{"compound": "fcc Th(111)/hexagonal Ru(0001) junction", "method": "r²SCAN+rVV10", "work of interfacial separation [J/m²]": 4.28, "minimum interfacial distance [Å]": 2.56, "contact potential Vc [eV]": -1.53}
{"compound": "cubic BAs(110)/orthorhombic PbZrO3(100) heterojunction", "method": "r²SCAN+rVV10 with HSE06 band edges", "Ev(BAs) - Ev(PbZrO3) [eV]": 0.629, "Ec(BAs) - Ec(PbZrO3) [eV]": -1.15}
{"compound": "tetragonal ZrSiS(001)/rhombohedral Ge4As2Te7(0001) junction", "method": "r²SCAN+rVV10", "minimum interfacial distance [Å]": 3.59, "interface dipole [eV]": 0.251}
{"compound": "tetragonal BaTiO3(110)/SiO2(100) (P4_12_12) heterojunction", "method": "r²SCAN+rVV10 with HSE06 band edges", "Ev(BaTiO3) - Ev(SiO2) [eV]": 1.52, "Ec(BaTiO3) - Ec(SiO2) [eV]": -2.75}